{"compound": "zinc-blende BSb", "system": "(110) slab, slab thickness = 7.5 Å", "method": "GGA-PBEsol", "remark": "doubtful: it includes the strain energy of another functional's geometry", "surface formation energy [J/m²]": 1.4}
{"compound": "zinc-blende AlAs", "space_group": "F-43m", "system": "(110) surface, 16.2 Å film", "method": "r²SCAN", "remark": "doubtful: it includes the strain energy of another functional's geometry", "surface formation energy [J/m²]": 0.9}
{"compound": "Na2CdSi", "space_group": "No. 216", "system": "(110) slab, slab thickness = 4.9 Å", "method": "GGA-PBEsol", "work function φ [eV]": 2.5}
{"compound": "TiSn3S8", "space_group": "R-3m", "system": "Nb substituting for Sn, 1 in 12", "method": "r2SCAN+rVV10", "theoretical maximum bandgap in the neighbourhood of the Fermi energy [eV]": 0.712, "theoretical highest occupied to lowest unoccupied eigenvalue gap [eV]": 0.000}